## zinc-blende GaAs in F-43m, N on As's site next to S on As's site, charge 0, spin 1/2, about Cs symmetry
DD-PBE0 on HSE06 geometries results
remark: this charge is never the stable one; probably depends on the cell's size
spin population summed over all As atoms: 0.34 electrons
spin population summed over all Ga atoms: 0.53 electrons
spin population summed over all N atoms: 0.08 electrons
spin population summed over all S atoms: 0.05 electrons